Simulation summary

Calculations on Al2S3 in C2/m with MACE-MPA-0+D3(BJ) (machine-learned potential) yield a lowest ω_opt(Γ) (< 0 if imaginary) of 67.77 cm-1.
With rev-vdW-DF2, we obtain for BaMg2Ge2 in I4/mmm a near-Fermi-level density of states (DOS, window half-width ≈ 0.2 eV) of 0.323 states/eV per atom.
Calculations on CdGa4As4Te in R3m with SOGGA yield a V/N of 24.4 Å³ per atom.
With DFT-PBEsol, we obtain for B1 LiCl an electron effective mass m* of 0.46 m_e.
With GAM, we obtain for CdGeAsSb in Cc ((100) plane strained biaxially by +2%) a V/N of 31.9 Å³ per atom.
Calculations on GaAl4N5 in I4/m (+0.5% [001] uniaxial strain) with rSCAN yield a theoretical Eg of 4.04 eV.
Calculations on Ca2HfZrSbP3 in Pm with DFT-PBEsol yield a V/N of 21.9 Å³ per atom.
With LAK, we obtain for Cd2HgSSe2 in P3m1 a direction-averaged hole mass mh (harmonic mean) of 0.193 m_e.
Calculations on ScRhNi2 in P4/mmm with DFT-HSE06 (remark: doubtful: it relaxed to a cell whose proportions differ from the given one's by over 8%) yield a theoretical Eg of 0.00 eV.
Calculations on L21 Co2FeAl ((001) plane strained biaxially by -3%) with HISS yield a lowest ω_opt(Γ) (< 0 if imaginary) of 233.8 cm-1.
With r²SCAN+D3(BJ), we obtain for PF3 in Ama2 (remark: doubtful) a unit-cell edge length a of 7.939 angstrom, a lattice parameter b of 8.044 angstrom and a lattice parameter c of 4.319 angstrom.
Calculations on Cs3TaO2S2 in Imm2 (at a pressure of 0.5 GPa) with WC yield a theoretical lowest direct band-gap energy E_dir of 3.186 eV.
Calculations on KScSTe in R3m with DFT-PBEsol (remark: doubtful) yield a ⟨ε∞⟩ of 8.063 and a directionally averaged long-wavelength refractive index of 2.840.
With DFT-PBEsol, we obtain for Ba2Mg2As2O in I4/mmm a GH of 31.61 GPa, a Hill Young's modulus EH of 76.75 GPa, an elastic tensor component C11 of 96.92 GPa, an elastic tensor component C12 of 43.70 GPa and an elastic tensor component C13 of 17.61 GPa.
Calculations on In3GaTe2Se2 in R3m (+2.25% [1-100]/[11-20] shear strain) with r²SCAN+D3(BJ) yield an E(ε) − E(0) of 1.132 meV/atom and a shear stress of 0.514 GPa.
With optB88-vdW, we obtain for TaZn2Si in P4/mmm a V/N of 15.0 Å³ per atom.
Calculations on Ca3AsBrCl2 in P4/mmm with DFT-r2SCAN yield a V/N of 28.0 Å³ per atom.
With DFT-r2SCAN, we obtain for Be2PbZnTe4 in P3m1 a formation energy from the elements of -0.36 eV/atom.
Calculations on Pt2NiGa in P4/mmm with optB88-vdW yield a magnetic moment per atom of 0.16 μB/atom.
Calculations on In2C3N6 in C2/m (+3% [100] uniaxial strain) with B3LYP yield a theoretical lowest direct band-gap energy E_dir of 3.105 eV.
With PET-OMat-S (machine-learned potential), we obtain for Cu5NiSn3Sb3 in R3 a GH of 27.03 GPa, a Hill Young's modulus EH of 72.70 GPa, a Γ-point frequency of the computational cell's topmost phonon branch of 219.8 cm-1, a formation energy referenced to the P-6m2 phases of Ni2SnSb and Cu2SnSb of -1.832 meV/atom, an isotropic Poisson ratio (VRH) of 0.345 and a longitudinal acoustic velocity (polycrystalline average) of 3.792 km/s.
Calculations on Na2LiSbS4 in P-42m with DFT-HSE06 yield a V/N of 37.2 Å³ per atom.
Calculations on InRhF6 in R-3 with rev-vdW-DF2 yield an electron effective mass m* of 2.84 m_e.
With DFT-PBEsol, we obtain for rhombohedral BaBiO3 ((11-20) plane strained biaxially by +2.25%) (remark: doubtful: the cells may differ in a second way, such as a distortion that only some of them made, so their differences needn't come from the stated change) an E(ε) − E(0) of 3.978 meV/atom.
Calculations on Na2PbSe2O8 in R-3m with rVV10 yield a direction-averaged hole mass mh (harmonic mean) of 2.068 m_e.
With DFT-HSE06, we obtain for Sc2In2AlN5 in R3m a theoretical Eg of 2.97 eV.
Calculations on YPt3B2 in P6/mmm with DFT-PBEsol yield a near-Fermi-level density of states (DOS, window half-width ≈ 0.2 eV) of 0.581 states/eV per atom, a GH of 96.20 GPa, a Hill Young's modulus EH of 253.2 GPa, an elastic tensor component C11 of 362.1 GPa, an elastic tensor component C12 of 163.2 GPa and an elastic tensor component C13 of 168.0 GPa.
With DFT-PBEsol, we obtain for ZnGa2Se2S2 in C2 a longitudinal acoustic velocity (polycrystalline average) of 4.282 km/s, a S-wave velocity of the polycrystalline material of 2.462 km/s and a ΘD (elastic) of 291.3 K.
With WC, we obtain for KMg4Sb3 in R-3m ((0001) plane strained biaxially by +2%) an E(ε) − E(0) of 6.075 meV/atom and an average in-plane normal stress (+ tensile, − compressive) of 1.521 GPa.
Calculations on AuGaSTe in I2_12_12_1 with HISS yield an electron effective mass m* of 0.10 m_e.
Calculations on CsAlC2S6 in R-3 with DFT-PBEsol (remark: doubtful) yield a static εr of 10.3.
Calculations on Mg3Zn2S5 in I-4m2 with M05-2X yield a theoretical lowest direct band-gap energy E_dir of 5.988 eV.